{"compound": "SnSi6C3", "space_group": "Cm, monoclinic", "system": "+3.6% shear strain between [100] and [010]", "method": "r2SCAN", "average nearest-neighbour interatomic distance [Å]": 1.935, "minimum first-shell coordination distance d_min of C [Å]": 1.685, "d_max from C to its first coordination shell [Å]": 1.933}